Formula  Space group  Case  Theory  Result
Ir2AlSi2  P-3m1, no. 164  (10-10)-oriented surface, 3.6 Å film  DFT-PBE  mean density of states in a window of roughly ±0.2 eV centred on EF 0.741 states/eV per atom
L12 HfAl3  -  (111)-oriented surface, 16.4 Å film  DFT-PBEsol  mean density of states in a window of roughly ±0.2 eV centred on EF 0.392 states/eV per atom
tetragonal LaC2  -  -  WC  mean density of states in a window of roughly ±0.2 eV centred on EF 0.342 states/eV per atom; Fermi velocity averaged over the Fermi surface 7.368 10⁵ m/s
NaMoO2  R-3m, no. 166  (11-20)-oriented surface, 7.1 Å film  RPBE  mean density of states in a window of roughly ±0.2 eV centred on EF 0.214 states/eV per atom